First-principles data

formula; symmetry; case; measured; functional; remark; result
MoZrCN; No. 156; [11-20]–[1-100] shear strain: +3.38%; -; DFT-PBE; -; "electronic density of states near the Fermi level (within about 0.2 eV) 0.737 states/eV per atom; Fermi velocity averaged over the Fermi surface 3.043 10⁵ m/s; energy relative to the unstrained structure 6.050 meV per atom; shear component of the stress tensor 4.890 GPa"
Ti2CN; No. 164; -; -; DFT-PBE; -; "electronic density of states near the Fermi level (within about 0.2 eV) 0.437 states/eV per atom; Fermi velocity averaged over the Fermi surface 3.608 10⁵ m/s"
Bi2GaTl; No. 123; -; -; revPBE; -; electronic density of states near the Fermi level (within about 0.2 eV) 0.498 states/eV per atom
Fe4CdP4S; No. 139; -; -; PW91; -; "electronic density of states near the Fermi level (within about 0.2 eV) 0.727 states/eV per atom; electron spin polarization in an energy window around E_F -14.37 %; highest spin moment of any atom 1.075 Bohr magnetons"
NiTiSi2; No. 123; (110) in-plane biaxial strain of +0.75%; -; DFT-PBEsol; -; "electronic density of states near the Fermi level (within about 0.2 eV) 0.485 states/eV per atom; Fermi velocity averaged over the Fermi surface 4.060 10⁵ m/s; energy relative to the unstrained structure 1.318 meV per atom; mean biaxial stress (tension positive) 2.382 GPa"
NbSeTe; -; 2D slab; -; DFT-PBE; -; electronic density of states near the Fermi level (within about 0.2 eV) 1.023 states/eV per atom
In3AsSb2; No. 139; -; -; r2SCAN+rVV10; doubtful: the k-mesh, or the interpolation on it, may be too coarse; electronic density of states near the Fermi level (within about 0.2 eV) 0.561 states/eV per atom
Sn2Cu5Ag; No. 6; (001) in-plane biaxial strain of +1%; -; RPBE; -; electronic density of states near the Fermi level (within about 0.2 eV) 0.264 states/eV per atom
CoIr; No. 166; (0001) in-plane biaxial strain of -2.25%; -; PW91; not the ground state; "electronic density of states near the Fermi level (within about 0.2 eV) 1.448 states/eV per atom; Fermi velocity averaged over the Fermi surface 3.808 10⁵ m/s; electron spin polarization in an energy window around E_F -1.03 %; highest spin moment of any atom 1.263 Bohr magnetons"
iron(II) iodide; No. 164; -; ordered moment = 3.7 μB (CdI2 type, for Fe); DFT-PBE; -; "electronic density of states near the Fermi level (within about 0.2 eV) 1.007 states/eV per atom; Fermi velocity averaged over the Fermi surface 1.112 10⁵ m/s; electron spin polarization in an energy window around E_F -99.32 %; highest spin moment of any atom 3.400 Bohr magnetons"
TiNbGe2Si2; F222; +2% uniaxial strain along [010], other dimensions held; -; revPBE; -; electronic density of states near the Fermi level (within about 0.2 eV) 0.291 states/eV per atom
RuCo2PdGe2; No. 187; at 5 gigapascals; -; DFT-PBE; doubtful; electronic density of states near the Fermi level (within about 0.2 eV) 1.166 states/eV per atom